1. Li6SbBi (R-3m, No. 166), neutral Li vacancy defect (VLi) (next to 1 Bi, 10 Li and 3 Sb), in-plane biaxial strain of -0.5%, (0001) orientation (pseudocubic {111}), 32-atom simulation cell: PBEsol mean outward relaxation of the nearest neighbours around the defect -0.170 Å, maximum change in position of a host atom 0.906 Å
2. chalcopyrite CdSnAs2 (I-42d), (110) surface, 4.3 Å film: PBE surface energy γ 0.4 J/m²
3. Fe4B3 (C2/c, No. 15), (001) facet, 7.5 Å thick: PET-OMat-S (machine-learned potential) surface energy γ 3.4 J/m²
4. HfSnTe4 (I-4, No. 82), neutral Hf vacancy defect (VHf), in-plane strain: -1.2% biaxial, plane: (001), cell size: 30 atoms, μi = μi(pure element): PBE energy of formation 2.1 eV
5. As2Te3 (C2/m, No. 12): PBE+D3(BJ) average layer-to-layer distance 6.969 Å
6. GaAlN2 (R-3m, No. 166), (11-20) facet, 4.4 Å thick: PBE electron work function 4.6 eV
7. SrEuGe4 (I-4m2, No. 119): PBEsol cell volume per atom 24 Å³/atom
8. HfGeTiSiO8 (I-4m2, No. 119): SevenNet-l3i5 (machine-learned potential) highest Γ-point phonon frequency of the simulation cell 951.7 1/cm
9. zinc-blende AlAs (F-43m), (110) surface, 8.1 Å film: r2SCAN electron affinity χ 4.2 eV [observed: AlAs (F-43m): electron affinity 3.5 eV (approximate value)]
10. ScInAl2O6 (R3), Sn substituting for Al (site 1 of 2), 1 in 8: PBE ΔE_sub 5.8 eV
11. H2MnO2, neutral Mn vacancy defect (VMn) in a sheet, 35 atoms/cell: RPBE (remark: not the ground state) net spin magnetization integrated over the cell 28 Bohr magnetons, maximum local spin moment 4.623 Bohr magnetons
12. Ca2SnGe (Amm2): LDA DOS within ~0.2 eV of EF 0.498 states/eV per atom, mean carrier speed at the Fermi energy 3.931 10⁵ m/s